Simulation summary

At the GGA-PBE level, Cd3Mg3S3SeTe2 (space group No. 157) shows a lattice constant a of 7.499 Å, a lattice parameter c of 7.016 Å, a density of 4.084 g/cm3, an average nearest-neighbor distance of 2.557 Å and a smallest interatomic separation of 2.458 Å.